Calculated properties

## Se–Br pair (neutral atoms, isolated), lowest-lying state found, rV(r)/(Z_1Z_2) in atomic units
scalar-relativistic r2SCAN results
remark: not checked against measurements
Coulomb screening function at an internuclear distance of 0.3 Å: 0.135
Coulomb screening function at an internuclear distance of 0.35 Å: 0.106
Coulomb screening function at an internuclear distance of 0.4 Å: 0.0844
Coulomb screening function at an internuclear distance of 0.45 Å: 0.0677
Coulomb screening function at an internuclear distance of 0.5 Å: 0.0551
Coulomb screening function at an internuclear distance of 0.6 Å: 0.0377